At the rev-vdW-DF2 level, MoI* → Mo* + I* bond scission on Si-terminated Mo<sub>3</sub>Si (110) pre-covered with 11.8 Si nm⁻² (slab cell with a surface area of 1.35 nm²) (remark: this method missed its lab check on clean surfaces' barriers; the barrier may be too high, as the path starts above the reactants' lowest state; the surface itself rearranges) shows a TS energy shift, covered minus clean surface, gas-referenced of -0.77 eV.
At the LAK with a full core hole on r²SCAN geometries level, an O atom (neighbours Ga at 1.90 Å (which has 4 O), Ga at 1.91 Å (4 O), Zn at 1.95 Å (4 O), Zn at 2.27 Å (4 O); 1.59 Å from the defect) at an O vacancy (charge +2; the missing O was bonded to 1 In, 1 Ga and 2 Zn; nearest metals Zn at 2.1 Å, Zn at 2.3 Å, Ga at 2.3 Å, In at 2.6 Å and Ga at 2.9 Å) in amorphous In-Ga-Zn oxide (In:Ga:Zn = 1:1:4) (1 eV broadening, energy scale calibrated to ZnO's measured peak) (remark: such values missed their lab check; a learned potential made the glass) shows an O K-edge XANES onset energy at σ = 0.25 Mb of 532.86 eV, a centroid energy of the O K-edge absorption spectrum between 528 and 548 eV of 538.61 eV, an O K-edge NEXAFS peak position (1st of 3) of 536.0 eV, a position of the 2nd of 3 oxygen K-edge absorption peaks of 538.1 eV and an O K-edge absorption peak energy (3rd of 3 peaks) of 545.0 eV.
According to rev-vdW-DF2, the dissociation of adsorbed Ni(CO)<sub>3</sub> into adsorbed Ni(CO)<sub>2</sub> and CO on the Al-terminated Ni<sub>2</sub>Al<sub>3</sub>(10-11) surface has a length of the breaking Ni-C bond in the transition state of 2.67 angstrom, a TS imaginary mode frequency with a frozen slab (absolute value) of 115 cm-1, a Bader charge on the adsorbate in the transition state (net) of -3.63 e and a ΔE<sub>ZPE</sub>‡ for the forward reaction of -0.02 eV.
According to r²SCAN on HSE06 geometries, a F atom occupying an O lattice site adjacent to a F atom occupying an O lattice site (F<sub>O</sub>–F<sub>O</sub>) in HfO<sub>2</sub> (hafnium dioxide) (No. 29) (charge -1, spin 1/2, on the O site with 3 Hf at a mean 2.10 Å and the O site with 4 Hf at a mean 2.18 Å, about C1 symmetry, nucleus: Hf with 6 O at 2.09 to 2.26 Å, 3.19 Å from the atom with the most spin) (remark: this charge is never the stable one; the electron may be partly the host's own) has a Voronoi atomic spin population ρ of 0.177 electrons.
According to ωB97M-V/SMD//B3LYP-D4 with no outer waters and a literature proton hydration energy, the loss of one H⁺ and 3 H<sub>2</sub>O from [Bi(C<sub>6</sub>H<sub>5</sub>O<sub>2</sub>)(H<sub>2</sub>O)<sub>6</sub>]²⁺ to give [Bi(C<sub>6</sub>H<sub>4</sub>O<sub>2</sub>)(H<sub>2</sub>O)<sub>3</sub>]⁺ in aqueous solution (ligand, in any protonation state: catecholate) (remark: this method missed its lab check; the method's mean absolute error on like measurements is 4.1 log units) has a dissociation constant (pKa, 25 °C) of -9.0 and a standard Gibbs free energy of reaction at 25 °C of -51.4 kJ/mol.
According to ωB97M-V/C-PCM//B3LYP-D4, the aqueous cleavage of the Mo-O bond of MoO2(OH)-OMoO2OH (a cluster model of MoO3) by HF (4 further explicit waters, etchant at 1 mol/L, a path on which the metal first binds the new group) (remark: this method missed its lab check; the metal has fewer neighbors than in many solids, so may react far more easily than its film; the metal may hold too few waters; ωB97M-V's barriers on metals are below measured ones; forms with a further bridge, which can be much lower, were left out) has a Gibbs free energy barrier at 25 °C (largest rise from the reactants or any preceding minimum) of 53.7 kJ/mol and a log₁₀(k<sub>TST</sub>/s⁻¹) per bond (25 °C, [etchant] = 1 M) of 3.4.
At the hybrid DFT (HSE06) level, Mg on C's site next to a vacancy of C in C (Fd-3m) (net spin 1 μB at charge +1 and 0 μB at charge 0) (remark: the spin is unsure; may be a broken-symmetry spin state; such values missed their lab check) shows a full width at half maximum of the emission band at 0 K for electron capture at charge +1 of 0.26 eV.
At the r²SCAN+rVV10 level, the reaction Zn-O + H2 → Zn-H + H-O of one molecule with one Zn-O bond in InGaZnO<sub>4</sub> glass (one typical site, d(Zn–O) = 1.99 Å, ∠Zn–O–X = 107°, 108° and 126° to this bond, attacked Zn coordination 4 O, leaving O coordination 3 Zn + 1 In) (remark: this method missed its lab check on reaction energies; a learned potential made the glass; other bonds change too; the search is unsure in glasses with a metal; reducing the cations instead may be far more favourable) shows a ΔG<sub>r</sub> (T = 25 °C, p<sub>i</sub> = 1 bar for every gas) of 1.76 eV, a ΔG<sub>r</sub> (T = 400 °C, p<sub>i</sub> = 1 bar for every gas) of 2.27 eV and a ΔG<sub>r</sub> (T = 900 °C, p<sub>i</sub> = 1 bar for every gas) of 2.94 eV.
At the harmonic transition-state theory on r²SCAN+rVV10//rev-vdW-DF2 level, the reaction Rh(acac)3* → Rh(acac)2* + acac* on Rh(111) precovered with 11.4 Al per nm² (1.57 nm² cell, acac: acetylacetonate) (remark: the same calculation in rev-vdW-DF2 missed its lab check on clean surfaces' barriers; the surface itself rearranges; the layer has a lower arrangement that the search missed; the barrier may be far too high, as the path may not begin at the reactant's lowest pose; the search may have missed a lower arrangement of the layer; the path may rise further; only an estimate, as no saddle converged; the slab's lower magnetic state isn't used; may be too fast, as any rise to the separated fragments isn't counted; further bonds break past the saddle) shows a log10 of the forward rate coefficient in s⁻¹ at 200 °C of -24.5, a log10 of the forward rate coefficient in s⁻¹ at 300 °C of -17.4 and a log10 of the forward rate coefficient in s⁻¹ at 400 °C of -12.4.
According to TASK on r²SCAN geometries, InGaZnO<sub>4</sub> in the R3m structure with 11.1% Pb occupancy of the Ga positions (dopant density 1.4×10²¹ cm⁻³) (crystal with separate Ga and Zn layers, neutral dopants in a periodic supercell, undoped r2SCAN lattice parameters, without SOC) (remark: not checked against measurements) has a total magnetization per dopant atom of 0.99 μ_B, a local magnetic moment of Pb of 0.31 μ_B and a magnetic moment on the atoms neighboring Pb of 0.57 μ_B.
At the optB86b-vdW level, a parallel bilayer of MoSi2N4 in AbBcBbA AbBcBbA stacking (under a vertical pressure of 1 GPa, sites lettered from the bottom, anions in capitals) (remark: not checked against measurements) shows an energy (enthalpy) relative to AbBcBbA BcCaCcB stacking of 78.89 meV per unit cell and a vertical separation between the closest atomic planes of neighboring layers of 3.337 angstrom.
According to r²SCAN+rVV10, the ligand transfer F* + AlCl(CH3)2 → Cl* + AlF(CH3)2, which hands Cl to the added Al atom (originally bonded to 5 F; already with 1 Cl in place of as many F) on α-AlF<sub>3</sub>(01-12) plus one AlF<sub>3</sub> unit (1.92 nm² slab cell) (remark: this method missed its lab check on barriers; a higher saddle may lie on the way; a lower path may exist; the saddle covers only part of the step) has an activation barrier relative to the adsorbed state of 2.72 eV, a relative energy of the transition state, with the separated reactants as zero of 0.50 eV, an energy barrier of the back reaction from the adsorbed products of 3.00 eV and a highest overall barrier between any state and a later state, with the desorption step counted of 2.82 eV.
At the r²SCAN+rVV10 level, the reaction O-H* + InMe3 → O-InMe2* + CH4 (first ligand exchange) on OH- and H-covered AlN(10-10), each outermost Al bearing one OH and each outermost N one H (in-plane supercell area 0.93 nm²) shows a transition-state interatomic distance of the H–C bond made in the reaction of 1.56 angstrom, a transition-state interatomic distance of the In–O bond made in the reaction of 2.49 angstrom, a TS bond length of the O–H bond that is cleaved of 1.11 angstrom, a TS bond length of the In–C bond that is cleaved of 2.51 angstrom and a lower bound on the imaginary frequency of the transition state of 566 cm-1.
At the DFT (r2SCAN) level, an In atom (bonded to 5 O; 3.75 Å from the defect) at interstitial H (charge +1; as a hydroxyl; nearest metals In at 2.6 Å, In at 2.7 Å, In at 2.7 Å, In at 2.9 Å and In at 2.9 Å) in In<sub>2</sub>O<sub>3</sub> in the amorphous phase (remark: not checked against measurements; a learned potential made the glass; without the cell's charged background, about 0.2 eV higher per unit of positive charge; with the core hole its sign may differ) shows an initial-state ΔBE(In 1s) vs. the In mean in the defect-free film of 0.00 eV and an initial-state ΔBE(In 1s) vs. the same atom without the defect of 0.09 eV.
At the r²SCAN+rVV10//rev-vdW-DF2 level, Ru(tmm)(CO)<sub>3</sub>(ads) → Ru(CO)<sub>3</sub>(ads) + tmm(ads) on H-precovered (11.8 per nm²) Ru(10-15) (1.69 nm² cell, tmm: trimethylenemethane) (remark: the same calculation in rev-vdW-DF2 missed its lab check on clean surfaces' barriers; the clean surface's value is doubtful) shows a TS energy shift, covered minus clean surface, gas-referenced of 1.89 eV.
According to r²SCAN+rVV10 on rescaled PBEsol geometries, the (5 -1 1) surface of Pt (Fm-3m) (unreconstructed, vicinal to (100)) (remark: not checked against measurements) has a WF of 5.7 eV.
At the r²SCAN+rVV10 level, the reaction Ga-O + NH3 → Ga-NH2 + H-O of one molecule with one Ga-O bond in amorphous Ga2O3 (at one 1.88 Å bond picked as typical, with the attacked Ga bonded to 4 O, and the leaving O to 3 Ga at angles of 123° and 136° to the bond, at the transition state) (remark: a learned potential made the glass; other bonds change too; the attacked bond doesn't fully break) shows an imaginary vibrational frequency with the remaining glass atoms frozen of 945 cm-1, a Ga–O distance (attacked atom to leaving atom) of 2.32 angstrom, a distance of the molecule's nitrogen atom from the attacked gallium atom of 2.28 angstrom, a distance of the transferred hydrogen atom from the molecule's nitrogen atom of 1.33 angstrom and a distance d(O–H) between the leaving and transferred atoms of 1.21 angstrom.
At the DFT (r2SCAN) level, an O atom (bonded to 3 Ga at 1.81 to 2.11 Å) in a-InGaO (In:Ga = 1:5) (quenched, defect-free, sample ID 6) (remark: such values missed their lab check; a learned potential made the glass) shows a C_Q(¹⁷O) of 4.44 MHz and a η (EFG) of 0.74.
At the harmonic transition-state theory on optB88-vdW//rev-vdW-DF2 level, the reaction Ir(C2H4)2(acac)* → Ir(CH3C(O)CC(CH3)O)(C2H4)2* + H* on Ir(111) precovered with 15.5 Zn per nm² (1.61 nm² cell, acac: acetylacetonate) (remark: the same calculation in rev-vdW-DF2 missed its lab check on clean surfaces' barriers; the barrier may be far too high, as the path may not begin at the reactant's lowest pose; may be too fast, as any rise to the separated fragments isn't counted) shows a log10 of the forward rate coefficient in s⁻¹ at 200 °C of -3.4, a log10 of the forward rate coefficient in s⁻¹ at 300 °C of -0.7, a log10 of the forward rate coefficient in s⁻¹ at 400 °C of 1.3 and a log10 γ at 300 °C, γ = reaction probability per gas-surface collision of -10.0.
At the hybrid DFT (HSE06) level, I on Se's site in zinc-blende ZnSe (F-43m) (remark: a further charge may be stable; this method missed its lab check) shows a max. stable charge state q of 1 e and a lowest value of q among the stable charge states of 0.00 e.
At the harmonic transition-state theory on RPBE//rev-vdW-DF2 level, the reaction Hf(CH3O)(MeCp)2(CH3)* → Hf(cyclo[C(CH2)CHCHCHCH])(CH3O)(MeCp)(CH3)* + H* on Si-terminated HfSi(210) (axes b < c < a) (remark: the reactant is unbound in this method, so this means little) shows a log10 of the forward rate coefficient in s⁻¹ at 200 °C of 0.5, a log10 of the forward rate coefficient in s⁻¹ at 300 °C of 2.6 and a log10 of the forward rate coefficient in s⁻¹ at 400 °C of 4.1.
According to PBE0-D3(BJ)/SMD//B3LYP-D4 with 12 explicit outer waters, H⁺ release from aqueous [Cd(C<sub>6</sub>H<sub>5</sub>O<sub>2</sub>)(H<sub>2</sub>O)<sub>4</sub>]⁺ with elimination of H<sub>2</sub>O to form dissolved [Cd(C<sub>6</sub>H<sub>4</sub>O<sub>2</sub>)(H<sub>2</sub>O)<sub>3</sub>] (ligand, in any protonation state: catecholate) (remark: the same calculation in ωB97M-V/SMD missed its lab check; the method's mean absolute error on like measurements is 2.2 log units) has a dissociation constant (pKa, 25 °C) of 4.2.
According to RPBE//rev-vdW-DF2, the reaction Al(CH3)2Cl* → Al(CH3)2* + Cl* on Al/Co-terminated CoAl(110) precovered with 6.6 Cl per nm² (0.91 nm² cell) (remark: the program warned about an electronic state; the layer rearranges into a higher form than its reference, and a lower one may exist; any barrier to entering the layer is left out; no saddle, and the path may rise further) has a top of the proposed energy profile, with the gas-phase reactant as the zero of energy of 1.69 eV.
According to r²SCAN on r²SCAN+rVV10 geometries, the reaction Si-Si + HCl → Si-Cl + H-Si of one molecule with one Si-Si bond in a-Si:H with C_H = 10 at.% (simulation cell: H<sub>12</sub>Si<sub>108</sub>) (one typical site, d(Si–Si) = 2.41 Å, attacked Si bound to 4 Si, leaving Si to 4 Si, ∠(attacked–leaving–neighbor) = 90°, 107°, 118°) (remark: barely checked against measurements; a learned potential made the glass; other bonds change too; probably about 0.2 eV too low, to judge by coupled cluster on molecules; the highest of 2 saddles) has a ΔE‡ relative to the molecule's lowest minimum beside the bond of 0.20 eV.